Calculated properties

r2SCAN+rVV10 gives silicon substituting for antimony (Si_Sb) (site 1 of 2) in Ge3Sb2Se6 (Cm) (1 in 6) an a of 6.750 angstrom, a b-axis length of 3.899 angstrom, a lattice parameter c of 20.61 angstrom, an average nearest-neighbor distance at the 6-coordinate dopant site of 2.779 angstrom and a per-atom volume change ΔV/V_0 of -1.571 %. DFT (PBEsol) predicts that germanium substituting for gallium (Ge_Ga) (site 1 of 2) in Ga2AlP3 (P3m1) (1 in 8) has an a of 3.863 angstrom, a lattice parameter c of 9.412 angstrom, an average nearest-neighbor distance at the 4-coordinate dopant site of 2.395 angstrom and a per-atom volume change ΔV/V_0 of 0.259 %. DFT (PBEsol) gives Co3Ni (P4/mmm) an a of 2.439 angstrom, a lattice parameter c of 6.968 angstrom, a density ρ of 9.437 g/cm3, an avg. NN distance r_NN of 2.439 angstrom and a minimum atomic pair distance r_min of 2.439 angstrom. DFT (PBEsol) predicts that hafnium substituting for zirconium (Hf_Zr) in monoclinic zirconia (1 in 8) has an a of 5.124 angstrom, a b-axis length of 5.208 angstrom, a lattice parameter c of 5.290 angstrom, an average nearest-neighbor distance at the 7-coordinate dopant site of 2.136 angstrom and a per-atom volume change ΔV/V_0 of -0.394 %. DFT (PBEsol) predicts that LiLaIn6 (P4/mmm) has an a of 4.627 angstrom, a lattice parameter c of 9.031 angstrom, a density ρ of 7.169 g/cm3, an avg. NN distance r_NN of 3.154 angstrom and a mean nearest-neighbour (NN) distance of indium for a coordination number of 12 of 3.247 angstrom. DFT (PBE) predicts that vanadium substituting for hafnium in a sheet of hafnium nitride chloride (HfNCl) (1 in 8) has an a of 3.559 angstrom, a thickness excluding van der Waals radii of 6.238 angstrom, an average nearest-neighbor distance at the 4-coordinate dopant site of 1.963 angstrom and a relative change in area per atom of -1.613 %. DFT (PBE) predicts that RhCo3 (P-6m2) has an a of 2.591 angstrom, a lattice parameter c of 8.197 angstrom, a density ρ of 9.744 g/cm3, an avg. NN distance r_NN of 2.499 angstrom and a mean nearest-neighbour (NN) distance of rhodium for a coordination number of 12 of 2.599 angstrom. r2SCAN meta-GGA gives Zr2Rh (I4/mcm) an a of 6.496 angstrom and a lattice parameter c of 5.647 angstrom. Experiment gives it a = 6.49, c = 5.605 Å (CuAl2 type, reacted at 1130 C).